DFT results

monoclinic gallium sesquioxide, Hg dopant on a Ga site (Hg_Ga), charge 0, spin 1/2, on the Ga site with 6 O at a mean 2.00 Å, about C1 symmetry, nucleus: Hg with 6 O at 2.10 to 2.40 Å, part of the defect and with the most spin
functional: hybrid DFT (HSE06)
remark: the isotropic part lacks core polarization
principal ¹⁹⁹Hg hyperfine coupling smallest in magnitude: -1784 MHz
intermediate-magnitude principal value of the ¹⁹⁹Hg hyperfine tensor: -1848 MHz
¹⁹⁹Hg hyperfine tensor eigenvalue of largest absolute value: -2283 MHz